First-principles data

When P substituting for Ti at the (011) twin boundary in C54 TiSi2 (substituting on the most compressed Ti site, one solute atom per 1.13 nm², with a the shortest axis and c the longest) is calculated with r²SCAN (remark: not checked against measurements), the segregation energy E_seg (zero: solute substituting in bulk TiSi2, negative: bound) is -0.20 eV.